Computed values

Crystal  Case  Method  Remark  Result
aqueous cleavage of the Si-O bond of Si(OH)2-O in the ring Si(OH)2O(SiH2O) (a cluster model of strained SiO2) by HF2⁻ with NH4⁺  3 further explicit waters, etchant at 1 mol/L, its parts already together, associative path  r²SCAN-D4/SMD//B3LYP-D4  this method missed its lab check; the change with temperature is unreliable  log10 of the Eyring rate per bond in s⁻¹ (80 °C, 1 mol/L of preassociated etchant) 8.8
aqueous cleavage of the Si-C bond of SiF3-CH2Cl (a cluster model of a low-k film, as made or after a plasma) by HF  3 further explicit waters, etchant at 1 mol/L, associative path  PBE0-D3(BJ)/SMD//B3LYP-D4  this method missed its lab check; the change with temperature is unreliable  log10 of the Eyring rate per bond in s⁻¹ (80 °C, 1 mol/L of etchant) -8.4
aqueous-phase scission of the tin–oxygen bond in Sn(OH)3-OSn(OH)3 (a molecular model for SnO2) by the F⁻ ion  4 further explicit waters, etchant at 1 mol/L, a path on which the metal first binds the new group  ωB97M-V/C-PCM//B3LYP-D4  this method missed its lab check; the change with temperature is unreliable; the metal has fewer neighbors than in many solids, so may react far more easily than its film; the metal may hold too few waters; ωB97M-V's barriers on metals are below measured ones; forms with a further bridge, which can be much lower, were left out  log10 of the Eyring rate per bond in s⁻¹ (80 °C, 1 mol/L of etchant) 6.0
reaction of H3O⁺(aq) with the SiO2 model cluster Si(OSiH3)(OH)2-OSiH3 that hydrolyzes the Si–O bond  4 further explicit waters, etchant at 1 mol/L, associative path  ωB97M-V/C-PCM//B3LYP-D4  this method missed its lab check; the change with temperature is unreliable; probably too high, as the hydronium must stay beside the bond  log10 of the Eyring rate per bond in s⁻¹ (80 °C, 1 mol/L of etchant) -0.9; log10 of the Eyring rate per bond in s⁻¹ (160 °C, 1 mol/L of etchant) -0.4
Si-N hydrolysis reaction, assisted by H2PO4⁻, in aqueous etching of silicon nitride (modeled as a Si(NH2)3-N(SiH3)2 cluster)  3 further explicit waters, etchant at 1 mol/L, associative path  PBE0-D3(BJ)/SMD//B3LYP-D4  this method missed its lab check; the change with temperature is unreliable; another of the molecules may react from a side branch more easily; a lower path may exist; ωB97M-V's Si-N barriers are far below those from measured etch rates  log10 of the Eyring rate per bond in s⁻¹ (80 °C, 1 mol/L of etchant) 4.5; log10 of the Eyring rate per bond in s⁻¹ (160 °C, 1 mol/L of etchant) 4.3
water attack on cluster-modeled GeO2 (Ge(OH)3-OGe(OH)3) with Ge-O bond rupture in aqueous solution  1 further explicit water, in pure water, associative path  PBE0-D3(BJ)/SMD//B3LYP-D4  this method missed its lab check; the change with temperature is unreliable  log10 of the Eyring rate per bond in s⁻¹ (80 °C, in pure water) 1.4; log10 of the Eyring rate per bond in s⁻¹ (160 °C, in pure water) 1.9
OH⁻-induced splitting of Si(GeH3)(OH)2-GeH3 (SiGe model cluster) at its Si–Ge bond under aqueous conditions  2 further explicit waters, etchant at 1 mol/L, associative path  LC-ωPBE-D3(BJ)/SMD//B3LYP-D4  this method missed its lab check; the change with temperature is unreliable; ωB97M-V's barriers for Ge and SiGe are far above those from measured etch rates  log10 of the Eyring rate per bond in s⁻¹ (80 °C, 1 mol/L of etchant) 4.8
the aqueous cleavage of the In-O bond of In(OH)2(H2O)-OSn(OH)3 (a cluster model of an oxide of In, Ga, Zn or Sn, such as IGZO or ITO) by HCl  3 further explicit waters, etchant at 1 mol/L, its parts already together, a path on which the metal first binds the new group  r²SCAN-D4/SMD//B3LYP-D4  this method missed its lab check; the change with temperature is unreliable; the metal has fewer neighbors than in many solids, so may react far more easily than its film; the metal may hold too few waters; ωB97M-V's barriers on metals are below measured ones; forms with a further bridge, which can be much lower, were left out  log10 of the Eyring rate per bond in s⁻¹ (80 °C, 1 mol/L of preassociated etchant) 6.1
HF-mediated oxidation of the Si-Si linkage of cluster SiH2(OH)-SiH3 (silicon model) by peracetic acid in H2O  3 further explicit waters, etchant at 1 mol/L, its parts already together, multistep oxidation  r²SCAN-D4/SMD//B3LYP-D4  this method missed its lab check; the change with temperature is unreliable  log10 of the Eyring rate per bond in s⁻¹ (80 °C, 1 mol/L of preassociated etchant) 3.0
aqueous-phase scission of the hafnium–oxygen bond in Hf(OH)3-OHf(OH)3 (a molecular model for HfO2) by the F⁻ ion  3 further explicit waters, etchant at 1 mol/L, a path on which the metal first binds the new group  r²SCAN-D4/SMD//B3LYP-D4  this method missed its lab check; the change with temperature is unreliable; the metal has fewer neighbors than in many solids, so may react far more easily than its film; the metal may hold too few waters; ωB97M-V's barriers on metals are below measured ones; forms with a further bridge, which can be much lower, were left out  log10 of the Eyring rate per bond in s⁻¹ (80 °C, 1 mol/L of etchant) 4.8
aqueous cleavage of the Si-H bond of Si-H on the dimer of a nine-atom cage cut from Si(100) and capped with H (a cluster model of silicon) by water (helped by NH3)  3 further explicit waters, etchant at 1 mol/L, associative path  LC-ωPBE-D3(BJ)/SMD//B3LYP-D4  this method missed its lab check; the change with temperature is unreliable  log10 of the Eyring rate per bond in s⁻¹ (80 °C, 1 mol/L of etchant) -4.8
the aqueous cleavage of the Hf-N bond of Hf(OH)3-NHHf(OH)3 (a cluster model of the oxidised surface of a nitride of Hf) by OH⁻  3 further explicit waters, etchant at 1 mol/L, hydrolysis  PBE0-D3(BJ)/SMD//B3LYP-D4  this method missed its lab check; the change with temperature is unreliable; the metal has fewer neighbors than in many solids, so may react far more easily than its film; the metal may hold too few waters; ωB97M-V's barriers on metals are below measured ones; forms with a further bridge, which can be much lower, were left out  log10 of the Eyring rate per bond in s⁻¹ (80 °C, 1 mol/L of etchant) 5.0
reaction in which H3PO4 cleaves the Ti–N bond of TiF3-NH2, a model fragment of an oxidised titanium nitride surface, in an aqueous medium  3 further explicit waters, etchant at 1 mol/L, a path on which the metal first binds the new group  PBE0-D3(BJ)/SMD//B3LYP-D4  this method missed its lab check; the change with temperature is unreliable; the metal has fewer neighbors than in many solids, so may react far more easily than its film; the metal may hold too few waters; ωB97M-V's barriers on metals are below measured ones  log10 of the Eyring rate per bond in s⁻¹ (80 °C, 1 mol/L of etchant) 6.0; log10 of the Eyring rate per bond in s⁻¹ (160 °C, 1 mol/L of etchant) 7.2
acetic acid-assisted hydrolysis of the Si-N bond of SiF3-N(SiH3)2 (a cluster model of silicon nitride) in aqueous solution  3 further explicit waters, etchant at 1 mol/L, associative path  PBE0-D3(BJ)/SMD//B3LYP-D4  this method missed its lab check; the change with temperature is unreliable; ωB97M-V's Si-N barriers are far below those from measured etch rates  log10 of the Eyring rate per bond in s⁻¹ (80 °C, 1 mol/L of etchant) 5.0
aqueous cleavage of the Ge-Ge bond of Ge(OGeH3)3-GeH3 (a cluster model of germanium under its native oxide) by HF  3 further explicit waters, etchant at 1 mol/L, associative path  r²SCAN-D4/SMD//B3LYP-D4  this method missed its lab check; the change with temperature is unreliable; ωB97M-V's barriers for Ge and SiGe are far above those from measured etch rates  log10 of the Eyring rate per bond in s⁻¹ (80 °C, 1 mol/L of etchant) -10.9
aqueous cleavage of the Hf-O bond of Hf(OH)3-OTi(OH)3 (a cluster model of doped or mixed HfO2) by acid hydrolysis with H3O⁺  3 further explicit waters, etchant at 1 mol/L, hydrolysis  r²SCAN-D4/SMD//B3LYP-D4  this method missed its lab check; the change with temperature is unreliable; the metal has fewer neighbors than in many solids, so may react far more easily than its film; the metal may hold too few waters; ωB97M-V's barriers on metals are below measured ones; forms with a further bridge, which can be much lower, were left out  log10 of the Eyring rate per bond in s⁻¹ (80 °C, 1 mol/L of etchant) 3.6; log10 of the Eyring rate per bond in s⁻¹ (160 °C, 1 mol/L of etchant) 5.1
H3PO4-assisted hydrolysis of the Ge–Ge bond in the germanium cluster model Ge(OH)3-GeH3 in aqueous solution  3 further explicit waters, etchant at 1 mol/L, associative path  r²SCAN-D4/SMD//B3LYP-D4  this method missed its lab check; the change with temperature is unreliable; ωB97M-V's barriers for Ge and SiGe are far above those from measured etch rates  log10 of the Eyring rate per bond in s⁻¹ (80 °C, 1 mol/L of etchant) -11.0; log10 of the Eyring rate per bond in s⁻¹ (160 °C, 1 mol/L of etchant) -8.5
water attack on cluster-modeled GaN (Ga(OH)F(H2O)-NHGa(OH)2(H2O)) with Ga-N bond rupture in aqueous solution  3 further explicit waters, in pure water, hydrolysis  ωB97M-V/C-PCM//B3LYP-D4  this method missed its lab check; the change with temperature is unreliable; the metal has fewer neighbors than in many solids, so may react far more easily than its film; the metal may hold too few waters; ωB97M-V's barriers on metals are below measured ones; forms with a further bridge, which can be much lower, were left out  log10 of the Eyring rate per bond in s⁻¹ (80 °C, in pure water) 5.7; log10 of the Eyring rate per bond in s⁻¹ (160 °C, in pure water) 5.2
aqueous oxidation of the Si-B bond of SiH2(OH)-BH3⁻ (a cluster model of boron-doped silicon) by H2O2 with HF  3 further explicit waters, etchant at 1 mol/L, its parts already together, one-step oxidation  DLPNO-CCSD(T)/CBS//B3LYP-D4 plus ωB97M-V/SMD solvation  this method missed its lab check; the change with temperature is unreliable; another of the molecules may react from a side branch more easily; B3LYP-D4 and ωB97M-V disagree, so the saddle may be misplaced  log10 of the Eyring rate per bond in s⁻¹ (80 °C, 1 mol/L of preassociated etchant) -4.9
the aqueous oxidation of the Ga-P bond of GaCl2(H2O)-PH2 (a cluster model of GaP) by H2O2  3 further explicit waters, etchant at 1 mol/L, multistep oxidation  LC-ωPBE-D3(BJ)/SMD//B3LYP-D4  this method missed its lab check; the change with temperature is unreliable; B3LYP-D4 and ωB97M-V disagree, so the saddle may be misplaced; the metal has fewer neighbors than in many solids, so may react far more easily than its film; the metal may hold too few waters; ωB97M-V's barriers on metals are below measured ones  log10 of the Eyring rate per bond in s⁻¹ (80 °C, 1 mol/L of etchant) -5.8
oxidation of the Al–N bond in the AlN cluster model Al(OH)2(H2O)-NH2 by H2O2 in aqueous solution  3 further explicit waters, etchant at 1 mol/L, multistep oxidation  r²SCAN-D4/SMD//B3LYP-D4  this method missed its lab check; the change with temperature is unreliable; the metal has fewer neighbors than in many solids, so may react far more easily than its film; the metal may hold too few waters; ωB97M-V's barriers on metals are below measured ones  log10 of the Eyring rate per bond in s⁻¹ (80 °C, 1 mol/L of etchant) -3.0
the aqueous cleavage of the Ge-Si bond of Ge(SiH3)2(OH)-SiH3 (a cluster model of SiGe) by NH2O⁻  3 further explicit waters, etchant at 1 mol/L, associative path  LC-ωPBE-D3(BJ)/SMD//B3LYP-D4  this method missed its lab check; the change with temperature is unreliable; ωB97M-V's barriers for Ge and SiGe are far above those from measured etch rates  log10 of the Eyring rate per bond in s⁻¹ (80 °C, 1 mol/L of etchant) -3.9
water attack on cluster-modeled SiO2 (Si(OH)2F-OSiH3) with Si-O bond rupture in aqueous solution  no further explicit waters, etchant at 1 mol/L, associative path  ωB97M-V/C-PCM//B3LYP-D4  this method missed its lab check; the change with temperature is unreliable  log10 of the Eyring rate per bond in s⁻¹ (80 °C, in pure water) -6.6; log10 of the Eyring rate per bond in s⁻¹ (160 °C, in pure water) -4.0
reaction of H3O⁺(aq) with the InP model cluster In(OH)2(H2O)-PH2 that hydrolyzes the In–P bond  4 further explicit waters, etchant at 1 mol/L, hydrolysis  r²SCAN-D4/SMD//B3LYP-D4  this method missed its lab check; the change with temperature is unreliable; the metal has fewer neighbors than in many solids, so may react far more easily than its film; the metal may hold too few waters; ωB97M-V's barriers on metals are below measured ones  log10 of the Eyring rate per bond in s⁻¹ (80 °C, 1 mol/L of etchant) 1.0; log10 of the Eyring rate per bond in s⁻¹ (160 °C, 1 mol/L of etchant) 3.1